First-principles data

| crystal | symmetry | case | functional | result |
|---|---|---|---|---|
| Zr3O2 | R-3c | (10-11) surface | r2SCAN meta-GGA | surface energy 1.77 J m⁻² |
| Cu1 F4 Ga1 | P2_1/c, monoclinic | - | r²SCAN+D4 | mass density 4.47 g/cm^3; decomposition energy (negative if stable) 130 meV atom⁻¹ |